Computed values

When a free-standing (011) film of 8 cation layers cut from polar orthorhombic (Pca21) HfO2 (polar axis c, with 1 × (Cl⁻ added on the positive face and H⁺ added on the negative face) per 37 Å² cell) is calculated with r2SCAN+rVV10 (remark: not checked against measurements), the mean bond length of Cl bound to 1 cation (at the polarization's positive face) is 2.35 Å, the mean Bader charge of Cl bound to 1 cation (at the polarization's positive face) is -0.64 e, the average metal–oxygen bond distance for O bonded to 2 cations at the positively poled surface is 1.97 Å, the mean Bader charge qB of μ_2-O at the surface on the positive side of the polarization is -1.25 e, the average metal–oxygen bond distance for O bonded to 3 cations at the positively poled surface is 2.09 Å and the mean Bader charge qB of μ_3-O at the surface on the positive side of the polarization is -1.28 e.
When an isolated TiO2(101) slab of 4 cation layers cleaved from bulk anatase (I41/amd) (2×1 surface unit cell, area 39 Å², HCl adsorbed on both sides, 2 on each) is calculated with r2SCAN+rVV10 (remark: not checked against measurements), the average bond length of surface Cl bonded to 1 cation is 2.27 Å, the average net Bader charge of Cl with 1 cation neighbor at the surface is -0.57 e, the avg. bond length of surface O (CN = 3) is 1.95 Å, the average net atomic charge (Bader) of surface oxygen with 3 cation neighbors is -1.17 e, the ⟨dM–OH⟩ for surface μ_2-OH is 1.99 Å and the average Bader charge on surface OH groups coordinated to 2 metal atoms is -0.59 e.